Calculated properties

solution-phase reaction H2O2 + Si(OH)(NHSiH3)3 → SiH3(NH2) + Si(OH)(OOH)(NHSiH3)2 (solvent: water), un-ionized molecules at 1 M in pure water, without explicit solvation | LC-ωPBE-D3(BJ)/SMD//B3LYP-D4 (remark: checked against only a few measurements) | Δ_rG(25 °C): -7.0 kJ mol⁻¹
solution-phase reaction S(O)2(OH)(OOH) + Si(SiH3)4 → H2SO4 + Si(SiH3)3(OSiH3) (solvent: water), un-ionized molecules at 1 M in pure water, without explicit solvation | DLPNO-CCSD(T)/CBS//B3LYP-D4 plus ωB97M-V/SMD solvation (remark: checked against only a few measurements) | Δ_rG(25 °C): -491.6 kJ mol⁻¹
solution-phase reaction CH3C(O)OOH + SiF3(SiH2CH3) → CH3COOH + SiF3(OSiH2CH3) (solvent: water), un-ionized molecules at 1 M in pure water, without explicit solvation | PBE0-D3(BJ)/SMD//B3LYP-D4 (remark: checked against only a few measurements) | Δ_rG(25 °C): -522.9 kJ mol⁻¹
reaction in water from reactants Si(CH3)3(NHSiF3) and H3PO4 to products Si(CH3)3(NH2) and SiF3(OP(O)(OH)2), un-ionized molecules at 1 M in pure water, without explicit solvation | r2SCAN-D4/SMD//B3LYP-D4 (remark: checked against only a few measurements) | Δ_rG(25 °C): 2.7 kJ mol⁻¹
the aqueous reaction SiF3(NHBH2) + H3PO4 → BH2(NH2) + SiF3(OP(O)(OH)2), undissociated molecules at 1 mol/L in pure water, no explicit solvent | ωB97M-V/C-PCM//B3LYP-D4 (remark: checked against only a few measurements) | Δ_rG(25 °C): -35.6 kJ mol⁻¹
solution-phase reaction H2O2 + GeF2(OH)(OSiH3) → GeF2(OH)(OOH) + SiH3(OH) (solvent: water), un-ionized molecules at 1 M in pure water, without explicit solvation | ωB97M-V/SMD//B3LYP-D4 (remark: checked against only a few measurements) | Δ_rG(25 °C): 25.7 kJ mol⁻¹ | electronic energy difference ΔE_el (products minus reactants): 27.5 kJ mol⁻¹
the aqueous reaction SiF3(CH2Cl) + H2O → CH3Cl + SiF3(OH), undissociated molecules at 1 mol/L in pure water, no explicit solvent | ωB97M-V/C-PCM//B3LYP-D4 (remark: checked against only a few measurements) | Δ_rG(25 °C): -118.5 kJ mol⁻¹
solution-phase reaction HF + Ge(OH)2(GeH3)(OGeH3) → GeH3(OH) + GeF(OH)2(GeH3) (solvent: water), un-ionized molecules at 1 M in pure water, without explicit solvation | ωB97M-V/SMD//B3LYP-D4 (remark: checked against only a few measurements; the continuum hydrates HF too weakly) | Δ_rG(25 °C): -35.4 kJ mol⁻¹ | electronic energy difference ΔE_el (products minus reactants): -30.1 kJ mol⁻¹
solution-phase reaction Si(OH)3(OSi(OSiH3)3) + H3PO4 = Si(OH)3(OP(O)(OH)2) + Si(OH)(OSiH3)3 (as written, in water), un-ionized molecules at 1 M in pure water, without explicit solvation | ωB97M-V/C-PCM//B3LYP-D4 (remark: checked against only a few measurements) | Δ_rG(25 °C): 9.0 kJ mol⁻¹
solution-phase reaction CH3C(O)OOH + Si(OH)3(SiF3) → CH3COOH + Si(OH)3(OSiF3) (solvent: water), un-ionized molecules at 1 M in pure water, without explicit solvation | DLPNO-CCSD(T)/CBS//B3LYP-D4 plus ωB97M-V/SMD solvation (remark: checked against only a few measurements) | Δ_rG(25 °C): -596.4 kJ mol⁻¹
the aqueous reaction C2H8O2Si2 (SMILES C[Si]1(C)O[SiH2]O1) + H2O → Si(OH)(CH3)2(OSiH2OH), undissociated molecules at 1 mol/L in pure water, no explicit solvent | PBE0-D3(BJ)/SMD//B3LYP-D4 (remark: checked against only a few measurements) | Δ_rG(25 °C): -77.4 kJ mol⁻¹
solution-phase reaction H2O + Ti(OH)3(OSiF3) → SiF3(OH) + Ti(OH)4 (solvent: water), un-ionized molecules at 1 M in pure water, without explicit solvation | r2SCAN-D4/SMD//B3LYP-D4 (remark: checked against only a few measurements) | Δ_rG(25 °C): 14.9 kJ mol⁻¹